Relaxed structures from a DFT study of C on O's site next to Ti on Hf's site in HfZrO4 (Pc); polar orthorhombic phase, Hf and Zr in alternate (001) planes, at a 3-fold site of O

They can include metastable forms, forms that only their symmetry keeps from distorting, and reference structures, such as a clean host or a free molecule. Many lattices were held, and may come from another functional. Learned potentials proposed many of the starting structures, and made any amorphous part.

A supercell with the defect (1 C, 15 Hf, 63 O, 1 Ti and 16 Zr atoms, charge +2), relaxed in r2SCAN:
96
Lattice="10.5309 0 -0.0159 -0.0154 5.0511 10.1562 5.2654 -10.1022 -0.008" pbc="T T T"
Hf 8.08 -6.217 0.003
Hf 10.713 -3.892 0.017
Hf 2.801 -1.159 0.008
Hf 8.083 -1.194 0.006
O 6.681 -5.216 1.248
O 4.047 -4.85 1.238
O 6.679 -0.171 1.237
O 4.054 0.233 1.232
O 11.964 -5.247 1.258
O 9.328 -4.854 1.277
O 1.42 -0.182 1.269
O 9.314 0.199 1.255
O 5.962 -7.925 1.792
O 11.226 -7.916 1.778
O 8.595 -7.193 1.826
O 13.875 -7.218 1.756
O 5.937 -2.867 1.82
O 8.582 -2.162 1.835
O 11.271 -2.88 1.867
O 3.375 -2.131 1.859
Zr 5.162 -1.086 2.415
Zr 5.116 -6.227 2.523
Zr 7.725 -3.873 2.541
Zr 13.068 -3.872 2.472
Zr 10.373 -1.172 2.519
Zr 2.462 1.205 2.523
Zr 7.75 1.21 2.525
Zr 10.391 -6.212 2.551
O 6.527 -5.297 3.81
O 11.781 -5.093 3.827
O 3.899 -4.857 3.799
O 9.107 -4.845 3.837
O 1.207 -0.175 3.819
O 6.468 -0.193 3.798
O 3.887 0.132 3.789
O 9.106 0.181 3.813
O 12.422 -7.875 4.321
O 15.07 -7.243 4.328
O 7.023 -2.81 4.338
O 9.816 -7.233 4.359
O 9.862 -2.206 4.37
O 1.933 2.138 4.4
O 12.916 -2.718 4.509
Hf 8.072 -6.251 5.07
Hf 13.352 -6.221 5.063
Hf 5.472 -3.991 5.134
Hf 10.647 -3.906 5.143
Hf 8.075 -1.186 5.061
Ti 2.728 -0.789 5.061
Hf 5.447 1.178 5.068
Hf 10.671 1.177 5.074
C 3.679 -2.513 5.17
O 11.944 -5.267 6.336
O 9.316 -4.882 6.338
O 6.68 -0.2 6.31
O 4.011 0.215 6.311
O 9.304 0.169 6.331
O 6.682 -5.253 6.353
O 14.577 -4.934 6.362
O 11.93 -0.175 6.351
O 3.333 -2.262 6.58
O 8.585 -2.195 6.849
O 5.932 -2.883 6.893
O 11.223 -2.904 6.897
O 5.933 2.134 6.895
O 0.665 2.158 6.906
O 3.302 2.895 6.916
O 8.573 2.852 6.87
Zr 10.36 -6.269 7.627
Zr 15.626 -6.269 7.64
Zr 7.725 -3.859 7.642
Zr 12.976 -3.94 7.62
Zr 5.129 -1.154 7.591
Zr 10.366 -1.184 7.606
Zr 2.448 1.206 7.643
Zr 7.74 1.169 7.61
O 6.469 -5.235 8.906
O 11.746 -5.241 8.882
O 9.107 -4.865 8.885
O 14.362 -4.888 8.896
O 6.477 -0.202 8.877
O 11.741 -0.184 8.897
O 3.85 0.174 8.868
O 9.117 0.191 8.899
O 4.481 -2.225 9.325
O 7.152 -2.85 9.448
O 12.42 -2.84 9.369
O 9.775 -2.186 9.414
O 7.16 2.185 9.438
O 1.901 2.19 9.481
O 4.528 2.869 9.465
O 9.799 2.851 9.473
Hf 5.41 -3.872 10.14
Hf 10.692 -3.842 10.108
Hf 13.32 -1.17 10.118
Hf 5.434 1.179 10.139

A supercell with the defect (1 C, 15 Hf, 63 O, 1 Ti and 16 Zr atoms, charge +2), relaxed in HSE06:
96
Lattice="10.5309 0 -0.0159 -0.0154 5.0511 10.1562 5.2654 -10.1022 -0.008" pbc="T T T"
Hf 5.422 -8.915 -0.007
Hf 8.08 -6.222 0.013
Hf 5.449 -3.864 -0.006
Hf 10.713 -3.886 0.028
Hf 2.798 -1.164 0.016
Hf 8.084 -1.201 0.014
O 4.056 -4.856 1.247
O 6.69 -0.159 1.243
O 4.066 0.225 1.231
O 6.692 -5.202 1.255
O 11.977 -5.234 1.264
O 9.341 -4.865 1.283
O 1.432 -0.169 1.275
O 9.325 0.187 1.261
O 13.888 -7.232 1.742
O 5.974 -7.908 1.782
O 11.239 -7.9 1.765
O 8.608 -7.208 1.813
O 5.954 -2.846 1.805
O 8.598 -2.18 1.821
O 3.392 -2.144 1.85
O 11.288 -2.862 1.856
Zr 5.165 -1.077 2.411
Zr 5.111 -6.229 2.533
Zr 13.069 -3.871 2.478
Zr 10.37 -1.172 2.529
Zr 2.458 1.208 2.531
Zr 7.749 1.216 2.533
Zr 10.389 -6.213 2.559
Zr 7.722 -3.87 2.55
O 6.513 -5.286 3.815
O 11.764 -5.073 3.826
O 3.887 -4.867 3.802
O 9.092 -4.861 3.839
O 1.197 -0.167 3.823
O 6.455 -0.178 3.796
O 3.876 0.12 3.784
O 9.093 0.168 3.815
O 12.414 -7.862 4.304
O 15.06 -7.255 4.312
O 9.807 -7.243 4.344
O 7.016 -2.802 4.324
O 9.854 -2.219 4.355
O 1.923 2.147 4.382
O 12.941 -2.708 4.502
Hf 8.068 -6.258 5.077
Hf 13.353 -6.226 5.073
Hf 5.474 -3.985 5.147
Hf 8.073 -1.191 5.071
Ti 2.735 -0.795 5.068
Hf 5.446 1.183 5.075
Hf 10.672 1.179 5.083
Hf 10.632 -3.909 5.156
C 3.672 -2.509 5.179
O 11.949 -5.258 6.34
O 9.321 -4.898 6.344
O 6.69 -0.189 6.316
O 4.025 0.201 6.315
O 9.312 0.158 6.337
O 6.691 -5.239 6.36
O 14.584 -4.94 6.366
O 11.939 -0.162 6.36
O 3.329 -2.278 6.572
O 8.595 -2.212 6.836
O 5.941 -2.867 6.885
O 11.225 -2.895 6.887
O 5.946 2.149 6.882
O 0.677 2.178 6.893
O 8.585 2.838 6.857
O 3.314 2.876 6.901
Zr 10.355 -6.273 7.634
Zr 15.622 -6.269 7.648
Zr 12.967 -3.939 7.629
Zr 5.128 -1.15 7.601
Zr 10.363 -1.185 7.612
Zr 2.443 1.208 7.65
Zr 7.737 1.172 7.618
Zr 7.72 -3.855 7.654
O 6.451 -5.222 8.909
O 11.727 -5.227 8.882
O 9.088 -4.879 8.884
O 14.344 -4.9 8.897
O 6.461 -0.187 8.878
O 11.724 -0.172 8.901
O 3.834 0.163 8.869
O 9.1 0.178 8.9
O 4.474 -2.232 9.311
O 7.142 -2.839 9.435
O 12.41 -2.829 9.355
O 9.764 -2.197 9.398
O 7.15 2.197 9.421
O 4.518 2.858 9.449
O 1.891 2.203 9.465
O 9.789 2.839 9.456
Hf 10.691 -3.833 10.114
Hf 13.319 -1.174 10.124

A supercell with the defect (1 C, 15 Hf, 63 O, 1 Ti and 16 Zr atoms, charge +2), relaxed in PBEsol:
96
Lattice="10.5309 0 -0.0159 -0.0154 5.0511 10.1562 5.2654 -10.1022 -0.008" pbc="T T T"
Hf 8.08 -6.217 0.003
Hf 10.714 -3.89 0.017
Hf 2.801 -1.159 0.007
Hf 8.083 -1.196 0.006
O 4.047 -4.849 1.245
O 6.679 -0.168 1.244
O 4.053 0.234 1.239
O 6.68 -5.212 1.254
O 11.963 -5.246 1.264
O 9.328 -4.854 1.285
O 1.421 -0.179 1.278
O 9.314 0.198 1.263
O 5.967 -7.919 1.791
O 11.231 -7.912 1.774
O 8.6 -7.196 1.823
O 13.879 -7.223 1.752
O 5.945 -2.859 1.816
O 8.59 -2.167 1.831
O 11.277 -2.874 1.862
O 3.381 -2.135 1.851
Zr 5.158 -1.082 2.417
Zr 5.112 -6.224 2.522
Zr 10.389 -6.211 2.55
Zr 7.723 -3.874 2.538
Zr 13.067 -3.871 2.47
Zr 10.372 -1.17 2.518
Zr 2.461 1.204 2.524
Zr 7.747 1.208 2.524
O 6.526 -5.3 3.811
O 11.777 -5.089 3.83
O 3.895 -4.855 3.801
O 9.104 -4.846 3.84
O 1.207 -0.179 3.825
O 6.469 -0.194 3.801
O 3.885 0.133 3.793
O 9.106 0.182 3.817
O 12.422 -7.877 4.314
O 15.069 -7.239 4.323
O 7.029 -2.814 4.333
O 9.816 -7.231 4.353
O 9.863 -2.205 4.363
O 1.933 2.134 4.394
O 12.935 -2.711 4.493
Hf 8.071 -6.251 5.068
Hf 13.352 -6.219 5.06
Hf 5.475 -3.988 5.132
Hf 10.638 -3.909 5.144
Hf 8.078 -1.187 5.06
Ti 2.729 -0.789 5.065
Hf 5.447 1.177 5.067
Hf 10.671 1.178 5.074
C 3.686 -2.525 5.171
O 11.937 -5.269 6.342
O 9.31 -4.884 6.345
O 6.682 -0.198 6.317
O 4.012 0.212 6.319
O 9.305 0.167 6.339
O 6.678 -5.253 6.362
O 14.57 -4.928 6.37
O 11.931 -0.173 6.357
O 3.326 -2.263 6.565
O 8.59 -2.2 6.847
O 5.934 -2.877 6.889
O 11.224 -2.902 6.894
O 5.937 2.137 6.893
O 0.668 2.164 6.903
O 8.577 2.849 6.865
O 3.305 2.89 6.911
Zr 10.354 -6.269 7.625
Zr 15.62 -6.266 7.639
Zr 7.718 -3.859 7.642
Zr 12.969 -3.945 7.618
Zr 5.128 -1.151 7.59
Zr 10.363 -1.184 7.606
Zr 2.444 1.205 7.641
Zr 7.738 1.169 7.609
O 6.464 -5.234 8.911
O 11.742 -5.242 8.885
O 9.103 -4.864 8.887
O 14.357 -4.886 8.901
O 6.474 -0.201 8.88
O 11.738 -0.184 8.899
O 3.848 0.176 8.871
O 9.114 0.192 8.902
O 4.48 -2.223 9.315
O 7.15 -2.85 9.442
O 12.418 -2.84 9.36
O 9.774 -2.183 9.409
O 7.161 2.183 9.431
O 1.9 2.189 9.473
O 4.527 2.872 9.457
O 9.798 2.852 9.465
Hf 5.409 -3.87 10.141
Hf 10.692 -3.842 10.106
Hf 13.32 -1.17 10.117
Hf 5.434 1.181 10.138

A supercell with the defect (1 C, 15 Hf, 63 O, 1 Ti and 16 Zr atoms, charge +2), relaxed in RPBE:
96
Lattice="10.5309 0 -0.0159 -0.0154 5.0511 10.1562 5.2654 -10.1022 -0.008" pbc="T T T"
Hf 8.081 -6.216 -0.005
Hf 10.714 -3.894 0.007
Hf 2.803 -1.158 -0.002
Hf 8.085 -1.194 -0.003
O 6.666 -5.228 1.244
O 4.035 -4.841 1.232
O 6.667 -0.182 1.234
O 4.039 0.245 1.233
O 11.95 -5.26 1.257
O 9.314 -4.841 1.274
O 1.408 -0.194 1.266
O 9.3 0.21 1.252
O 5.954 -7.934 1.811
O 11.215 -7.926 1.798
O 8.585 -7.181 1.848
O 13.865 -7.21 1.776
O 5.919 -2.884 1.848
O 11.257 -2.892 1.885
O 8.57 -2.151 1.854
O 3.361 -2.121 1.875
Zr 5.153 -1.092 2.414
Zr 5.113 -6.222 2.512
Zr 10.388 -6.206 2.543
Zr 7.721 -3.878 2.529
Zr 13.064 -3.871 2.462
Zr 10.37 -1.17 2.507
Zr 2.461 1.201 2.515
Zr 7.744 1.205 2.515
O 6.538 -5.311 3.799
O 11.792 -5.108 3.821
O 3.905 -4.842 3.787
O 9.117 -4.825 3.829
O 1.214 -0.189 3.808
O 6.473 -0.215 3.795
O 3.898 0.138 3.784
O 9.115 0.197 3.804
O 12.442 -7.902 4.336
O 15.091 -7.219 4.344
O 7.036 -2.823 4.346
O 9.839 -7.21 4.374
O 9.879 -2.183 4.383
O 1.957 2.113 4.418
O 12.908 -2.727 4.508
Hf 8.078 -1.185 5.05
Hf 8.074 -6.248 5.061
Hf 13.351 -6.22 5.052
Hf 5.469 -3.985 5.118
Hf 10.654 -3.899 5.131
Ti 2.722 -0.789 5.052
Hf 5.446 1.174 5.06
Hf 10.671 1.176 5.065
C 3.682 -2.518 5.166
O 6.668 -5.265 6.349
O 11.931 -5.278 6.334
O 9.304 -4.866 6.334
O 6.669 -0.211 6.308
O 11.919 -0.191 6.347
O 3.999 0.225 6.31
O 9.292 0.181 6.329
O 14.563 -4.923 6.359
O 3.328 -2.252 6.58
O 5.923 -2.889 6.904
O 11.22 -2.911 6.915
O 8.577 -2.184 6.867
O 5.922 2.122 6.917
O 11.186 2.145 6.91
O 3.291 2.909 6.937
O 8.562 2.863 6.891
Zr 10.358 -6.263 7.615
Zr 15.624 -6.264 7.627
Zr 7.721 -3.863 7.629
Zr 12.977 -3.947 7.611
Zr 10.362 -1.181 7.597
Zr 5.128 -1.15 7.58
Zr 2.447 1.203 7.632
Zr 7.738 1.165 7.601
O 6.481 -5.25 8.896
O 11.76 -5.26 8.875
O 14.375 -4.873 8.888
O 9.121 -4.848 8.875
O 6.489 -0.22 8.869
O 11.754 -0.201 8.886
O 3.863 0.188 8.859
O 9.129 0.206 8.89
O 4.497 -2.207 9.333
O 12.44 -2.862 9.38
O 9.796 -2.164 9.43
O 7.171 -2.871 9.46
O 1.924 2.166 9.497
O 7.183 2.159 9.457
O 4.551 2.893 9.48
O 9.821 2.872 9.487
Hf 5.412 -3.874 10.132
Hf 10.693 -3.847 10.1
Hf 13.321 -1.169 10.112
Hf 5.433 1.177 10.128
